| compound | case | theory | remark | result |
|---|---|---|---|---|
| clean ruthenium (0001) surface | bis(ethylcyclopentadienyl)ruthenium adsorbed on a full inhibitor layer of (diethylamino)trimethylsilane (bound by SiMe3(NEt2) → SiC7H18N* + ½ H2; 1.9 per nm²), slab cell with a surface area of 1.57 nm² | rev-vdW-DF2//r2SCAN+rVV10 | not checked against measurements | adsorption energy of the intact molecule, negative when bound -0.55 eV |
| bare TiN(100) surface | reaction [C6H6N]* + CCTBA → [C6H6N]Co2(CO)5(C6H10)* + CO (CCTBA = dicobalt hexacarbonyl tert-butylacetylene) at a full inhibitor layer of aniline (bound by aniline → C6H6N* + ½ H2; 4.5 per nm²), 1.78 nm² surface unit cell, gas-phase pressure of 10 Pa | transition-state theory on optB88-vdW//r2SCAN+rVV10 | not checked against measurements; from a constrained structure, not a true saddle; the final products' energy is unknown; with estimated vibrations | log10(net TOF / s⁻¹) at 150 °C, without competing reactions -61.6; log10(net TOF / s⁻¹) at 250 °C, without competing reactions -50.3; log10(net TOF / s⁻¹) at 350 °C, without competing reactions -42.5 |
| amorphous TiO2 carrying chemisorbed O-MoH(C5H5)2* (from MoCp2H2 + O-H*, H2 eliminated), 4.1 OH per nm² | reaction MoH(C5H5)2* + H2 → MoH2(C5H5)* + CpH, 1.46 nm² surface unit cell, gas-phase pressure of 10 Pa | transition-state theory on rev-vdW-DF2//r2SCAN+rVV10 | not checked against measurements; a lower path may exist; one patch of a glass that a learned potential made; the adsorbed and transition states count from slightly different forms of the surface; the reference surface relaxed to a lower form; the surface rearranged as it relaxed; with estimated vibrations | lg(k/s⁻¹) for the reaction starting from the adsorbed state, 250 °C -5.6 |
| native-oxide model for ruthenium consisting of a disordered RuO2 layer on Ru(0001) with 3.8 OH per square nanometre | reaction [C4H9S]* + MoCl5 → Cl* + [C4H9S]MoCl4 at a full inhibitor layer of butanethiol (bound by BuSH + OH* → C4H9S* + H2O; 3.8 per nm²), less one molecule per cell,, slab cell with a surface area of 1.57 nm² | optB88-vdW//r2SCAN+rVV10 | not checked against measurements; from a constrained structure, not a true saddle; its electronic state is in doubt; one patch of a glass that a learned potential made; the reference layer relaxed to a lower form | transition-state energy referenced to the reactants at infinite separation -1.04 eV |
| 4H-SiC(0001), with one H on each top Si atom | reaction Ru(tmm)(CO)3 → Ru(tmm)(CO)2* + CO (Ru(tmm)(CO)3 = tricarbonyl(trimethylenemethane)ruthenium), 0.98 nm² cell, gas at 10 Pa | transition-state theory on r2SCAN+rVV10 | this method missed its lab check on sticking probabilities; on the hexagonally stacked one of this polytype's two terraces | log10(net TOF / s⁻¹) at 150 °C, without competing reactions -18.7; log10(net TOF / s⁻¹) at 250 °C, without competing reactions -14.9; log10(net TOF / s⁻¹) at 350 °C, without competing reactions -12.3; log10(net TOF / s⁻¹) at 450 °C, without competing reactions -10.4 |
| bare Cu(100) | reaction Ru(tmm)(CO)3 → Ru(tmm)(CO)2* + CO* (Ru(tmm)(CO)3 = tricarbonyl(trimethylenemethane)ruthenium) at a full inhibitor layer of butanethiol (bound by BuSH → C4H9S* + ½ H2; 5.9 per nm²), 1.01 nm² cell, gas at 10 Pa | transition-state theory on optB88-vdW//r2SCAN+rVV10 | not checked against measurements; a higher saddle may lie on the way; a product has no bond to the surface, and might desorb; a surface atom is drawn up, over an unknown barrier; an unconfirmed saddle; the product can fall back, so it assumes a further step that takes 1 s; with estimated vibrations | log10(net TOF / s⁻¹) at 150 °C, without competing reactions -33.8; log10(net TOF / s⁻¹) at 250 °C, without competing reactions -29.8; log10(net TOF / s⁻¹) at 350 °C, without competing reactions -27.1 |
| pristine TiN(100) against an amorphous SiO2 surface carrying 4.1 OH groups per nm² | initial uptake of (cyclopentadienyl)tris(dimethylamido)zirconium with no inhibitor, p_precursor = 10 Pa | transition-state theory on optB88-vdW//r2SCAN+rVV10 (no better than guessing on published processes) | r2SCAN+rVV10 missed its lab check on sticking probabilities; first steps on ideal surfaces, not a film's selectivity; one patch of a glass that a learned potential made; the slab has a lower form; this approach missed its lab check on selectivity; uptake on SiO2 may be too high; uptake on TiN(100) may be too high | log₁₀ of the uptake-rate ratio of TiN(100) to SiO2 at 150 °C 0.0; log₁₀ of the uptake-rate ratio of TiN(100) to SiO2 at 250 °C 0.0; log₁₀ of the uptake-rate ratio of TiN(100) to SiO2 at 350 °C -1.2 |
| monoclinic HfO2(001) after amination to coverages of 3.8 nm⁻² bridging NH2 and 3.8 nm⁻² bridging OH | reaction O-H* + MoCl5 → O-MoCl4* + HCl, slab cell with a surface area of 1.06 nm² | rev-vdW-DF2//r2SCAN+rVV10 | r2SCAN+rVV10 missed its lab check on barriers; the slab has a lower form | transition-state energy referenced to the reactants at infinite separation -0.99 eV; highest barrier measured from an on-path minimum 0.88 eV |
| clean tungsten (110) surface | reaction MoO2Br2 → MoO2Br* + Br* at a full inhibitor layer of bis(dimethylamino)dimethylsilane (bound by SiMe2(NMe2)2 → SiC4H12N* + C2H6N*; 1.3 per nm²), less one molecule per cell,, slab cell with a surface area of 1.48 nm² | rev-vdW-DF2//r2SCAN+rVV10 | not checked against measurements; other bonds change too | energy of the adsorbed products relative to the separated reactants -4.71 eV |
| bare C54-TiSi2(001) | reaction C2H3O2* + H2 → AcOH + H* at a full inhibitor layer of acetic acid (bound by AcOH → C2H3O2* + H*; 3.2 per nm²), 1.57 nm² cell, gas at 10 Pa | transition-state theory on rev-vdW-DF2//r2SCAN+rVV10 | r2SCAN+rVV10 missed its lab check on layers' densities and losses; other bonds change too; the loss may only thin the layer; the saddle covers only part of the step; the slab has a lower form | log10(net TOF / s⁻¹) at 150 °C, without competing reactions -9.4; log10(net TOF / s⁻¹) at 250 °C, without competing reactions -5.9; log10(net TOF / s⁻¹) at 350 °C, without competing reactions -3.8; log10(net TOF / s⁻¹) at 450 °C, without competing reactions -2.6 |
| hydroxylated monoclinic ZrO2 (-111) surface with a bridging OH density of 4.5 nm⁻² | tricarbonyl(trimethylenemethane)ruthenium adsorbed on a full inhibitor layer of ethanol (bound by EtOH + OH* → C2H5O* + H2O; 4.5 per nm²), slab cell with a surface area of 1.33 nm² | rev-vdW-DF2//r2SCAN+rVV10 | not checked against measurements | adsorption energy of the intact molecule, negative when bound -0.38 eV |
| clean iridium (111) surface | reaction Ru(tmm)(CO)3 → C7H5O3Ru* + H* (by C-H scission; Ru(tmm)(CO)3 = tricarbonyl(trimethylenemethane)ruthenium) at a full inhibitor layer of aniline (bound by aniline → aniline*; 1.3 per nm²), less one molecule per cell,, 1.59 nm² surface unit cell, gas-phase pressure of 10 Pa | transition-state theory on rev-vdW-DF2//r2SCAN+rVV10 | not checked against measurements; assumes that the H is carried off; with estimated vibrations | log10(net TOF / s⁻¹) at 150 °C, without competing reactions 4.2; log10(net TOF / s⁻¹) at 250 °C, without competing reactions 4.2; log10(net TOF / s⁻¹) at 350 °C, without competing reactions 4.1 |
| amorphous SiO2 with 4.1 OH per nm² | reaction O-H* + GaMe3 → O-GaMe2* + CH4 (GaMe3 = trimethylgallium) at a full inhibitor layer of (dimethylamino)trimethylsilane (bound by SiMe3(NMe2) + H* → SiC3H9* + C2H7N; 2.8 per nm²), less one molecule per cell,, 1.45 nm² cell, gas at 10 Pa | transition-state theory on r2SCAN+rVV10 | not checked against measurements; one patch of a glass that a learned potential made; the slab has a lower form; with estimated vibrations | log10(net TOF / s⁻¹) at 150 °C, without competing reactions -4.2; log10(net TOF / s⁻¹) at 250 °C, without competing reactions -3.8; log10(net TOF / s⁻¹) at 350 °C, without competing reactions -3.5 |
| amorphous WO3, OH coverage 4.1 nm⁻² (native WOx model) | reaction O-[C6H11]* + MoCl5 → O-MoCl4* + [C6H11]Cl at a full inhibitor layer of 3-hexyne (bound by hexyne + H* → C6H11*; 2.7 per nm²), less one molecule per cell,, 1.46 nm² surface unit cell, gas-phase pressure of 10 Pa | transition-state theory on HSE06-D3(BJ)//r2SCAN+rVV10 | not checked against measurements; a higher saddle may lie on the way; from a constrained structure, not a true saddle; its electronic state is in doubt; may be too low, as electrons probably enter the slab's coarsely sampled conduction band; one patch of a glass that a learned potential made; other bonds change too; with estimated vibrations | log10(net TOF / s⁻¹) at 250 °C, without competing reactions -26.3; log10(net TOF / s⁻¹) at 400 °C, without competing reactions -20.7; log10(net TOF / s⁻¹) at 550 °C, without competing reactions -17.1 |
| Si(100)-(2×1), with one OH and one H on each dimer, and every OH on the same side of the row | methoxo(methyl)bis(methylcyclopentadienyl)hafnium adsorbed, 1.18 nm² cell | rev-vdW-DF2//r2SCAN+rVV10 | not checked against measurements | adsorption energy of the intact molecule, negative when bound -0.96 eV |
| bare Mo(110) | reaction [C2H5O]* + Ru(tmm)(CO)3 → [C2H5O]Ru(tmm)(CO)2* + CO (Ru(tmm)(CO)3 = tricarbonyl(trimethylenemethane)ruthenium) at a full inhibitor layer of ethanol (bound by EtOH → C2H5O* + ½ H2; 5.9 per nm²), less one molecule per cell,, 1.54 nm² cell, gas at 10 Pa | transition-state theory on rev-vdW-DF2//r2SCAN+rVV10 | not checked against measurements; a lower path may exist; from a constrained structure, not a true saddle; the reference layer relaxed to a lower form; the top may be a constrained point on the way into the layer; with estimated vibrations | log10(net TOF / s⁻¹) at 150 °C, without competing reactions -8.7; log10(net TOF / s⁻¹) at 250 °C, without competing reactions -7.5; log10(net TOF / s⁻¹) at 350 °C, without competing reactions -6.7 |
| a-Al2O3 with a surface OH coverage of 7.2 per nm² | WCl5 adsorbed on a full inhibitor layer of acetylacetone (enol) (bound by Hacac + OH* → C5H7O2* + H2O; 3.6 per nm²), less one molecule per cell,, 1.11 nm² surface unit cell, gas-phase pressure of 10 Pa | transition-state theory on optB88-vdW//r2SCAN+rVV10 | not checked against measurements; one patch of a glass that a learned potential made; the slab has a lower form; with estimated vibrations | log10 θeq of the intact molecule at 400 °C, neglecting reactions -4.3 |
| native cobalt oxide, modelled as wurtzite CoO(0001) with 5.7 bridging OH/nm² | reaction O-H* + Ru(EtCp)2 → O-Ru(EtCp)* + EtCpH (Ru(EtCp)2 = bis(ethylcyclopentadienyl)ruthenium) at a full inhibitor layer of 3-hexyne (bound by hexyne + H* → C6H11*; 2.8 per nm²), 1.40 nm² surface unit cell, gas-phase pressure of 10 Pa | transition-state theory on HSE06-D3(BJ)//r2SCAN+rVV10 | not checked against measurements; from a constrained structure, not a true saddle; the final products' energy is unknown; with estimated vibrations | log10(net TOF / s⁻¹) at 150 °C, without competing reactions -87.0; log10(net TOF / s⁻¹) at 250 °C, without competing reactions -70.6; log10(net TOF / s⁻¹) at 350 °C, without competing reactions -59.4 |
| Si0.5Ge0.5(100) with OH on the Si end and H on the Ge end of each dimer, placed on alternate sides of the row | reaction Ge-H* + MoO2Cl2 → Ge-(MoO2Cl2·H)*, 1.22 nm² surface unit cell, gas-phase pressure of 10 Pa | transition-state theory on r2SCAN+rVV10 | this method missed its lab check on sticking probabilities; a lower, reacted state exists; one random arrangement of the alloy; with estimated vibrations | log10 of the frequency factor for reaction of the adsorbed molecule in s⁻¹ at 250 °C 12.7; lg(k/s⁻¹) for the reaction starting from the adsorbed state, 250 °C 6.7 |
| a-InGaZnO4 with a surface OH coverage of 6.9 per nm² | reaction O-H* + RuCp2 → O-Ru(C5H5)* + CpH (RuCp2 = bis(cyclopentadienyl)ruthenium), slab cell with a surface area of 1.16 nm² | HSE06-D3(BJ)//r2SCAN+rVV10 | not checked against measurements; one patch of a glass that a learned potential made; the slab has a lower form | energy of the adsorbed products relative to the separated reactants 0.32 eV; reaction energy from the separated reactants to the separated products 1.88 eV; annealed-surface reaction energy, separated reactants to separated products 1.68 eV; energy cost of desorbing the volatile by-product 1.56 eV |
| clean cobalt (0001) surface | reaction MoO2Cl2 → MoO2Cl2* (between the inhibitors) at a full inhibitor layer of butanal (bound by butanal → C4H7O* + ½ H2; 6.1 per nm²), less one molecule per cell,, slab cell with a surface area of 1.47 nm² | rev-vdW-DF2//r2SCAN+rVV10 | not checked against measurements; the inhibitors move aside, over an unknown barrier; the reference layer relaxed to a lower form | energy of the adsorbed products relative to the separated reactants -1.30 eV |
| amorphous MoO3 slab with a surface OH density of 4.1 per nm², modeling the native oxide on molybdenum | tricarbonyl(trimethylenemethane)ruthenium adsorbed on a full inhibitor layer of butylphosphonic acid (bound by BuPO3H2 + OH* → PC4H10O3* + H2O; 3.4 per nm²), slab cell with a surface area of 1.46 nm² | r2SCAN+rVV10 | one patch of a glass that a learned potential made | shortest distance from the molecule's H to an inhibitor's O 2.29 angstrom; vertical distance of the precursor's Ru above the undisturbed layer's highest heavy atom 0.7 angstrom; total Bader charge of the adsorbed molecule -0.01 e |
| a-Si3N4 slab terminated by NH2 (4.3 nm⁻²) and NH (4.3 nm⁻²) | reaction N-H* + Y(MeCp)3 → N-Y(MeCp)2* + MeCpH (Y(MeCp)3 = tris(methylcyclopentadienyl)yttrium), slab cell with a surface area of 1.16 nm² | HSE06-D3(BJ)//r2SCAN+rVV10 | not checked against measurements; its edge-sharing tetrahedra may be unusually reactive; one patch of a glass that a learned potential made; the reference surface relaxed to a lower form; the slab has a lower form | energy of the adsorbed products relative to the separated reactants -0.96 eV; reaction energy from the separated reactants to the separated products -0.16 eV; annealed-surface reaction energy, separated reactants to separated products -0.25 eV; energy cost of desorbing the volatile by-product 0.80 eV |